First-principles data

Calculations on orthorhombic SrAl₄O₇ (strontium dialuminate) in Pmn2₁ with r2SCAN (remark: signs depend on the cell's orientation) yield an electronic part of the linear electro-optic coefficient r33 of 0.33 pm/V, an electronic part of the linear electro-optic coefficient r23 of -0.15 pm/V, an electronic part of the linear electro-optic coefficient r51 of 0.11 pm/V, an electronic part of the linear electro-optic coefficient r42 of -0.15 pm/V and an electronic part of the linear electro-optic coefficient r13 of 0.11 pm/V.
Calculations on orthorhombic YMgRh in Pnma with r2SCAN yield a median phonon energy weighted by contribution to the resistivity at 77 K of 12 meV.
With r2SCAN+U, we obtain for triclinic CaVP₂O₇ in P-1 (at 600 kelvin) a heat-carrier mean free path (median) of 3.4 nm, a median speed of heat-carrying phonons of 3.1 km/s and a thermal-conductivity-weighted median phonon lifetime of 1.1 ps.
Calculations on Sr3Pd4Ge4 in Immm with r2SCAN yield an electron-phonon coupling strength of 0.49, a Σλ_ν/λ for the three lowest phonon branches (ν = 1–3) of 32 %, a superconducting critical temperature T_c of 0.65 K, an anisotropic superconducting transition temperature of 1.1 K, a McMillan superconducting critical temperature of 0.76 K and a superconducting transition temperature from the Allen–Dynes formula of 0.78 K.
Calculations on TiGeSi in Cmcm with r2SCAN yield an electron-phonon coupling strength of 0.18, a Σλ_ν/λ for the three lowest phonon branches (ν = 1–3) of 18 %, a superconducting critical temperature T_c of 0.00 K, an anisotropic superconducting transition temperature of 0.00 K, a phonon-enhanced Sommerfeld coefficient of 2.0 mJ/(K² mol of formula units) and a density of states at the Fermi level for both spins of 0.24 per eV per atom.
Calculations on CB electrons in hexagonal KAs₄O₆I in P6/mmm with r2SCAN + spin-orbit coupling yield a maximum PF/τ at 300 K of 9.8 ×10¹⁰ W/(m K² s), a maximum PF/τ at 600 K of 30 ×10¹⁰ W/(m K² s) and a maximum PF/τ at 900 K of 52 ×10¹⁰ W/(m K² s).
Calculations on monoclinic BiCdO₂Cl in P2₁/m with r2SCAN+rVV10 yield a mean on-site force constant Φ_ii of Bi of 249 N/m, a mean on-site force constant Φ_ii of Cd of 125 N/m, a mean on-site force constant Φ_ii of O of 169 N/m and a mean on-site force constant Φ_ii of Cl of 51 N/m.
With r2SCAN+rVV10 and r2SCAN, we obtain for orthorhombic SiNF in Pmn2₁ a centre of the most intense infrared absorption band of 909 cm^-1, an absolute infrared intensity of the most intense band of 960 km/mol, a total IR intensity of 2421 km/mol and a frequency of the highest polar LO mode of 1159 cm^-1.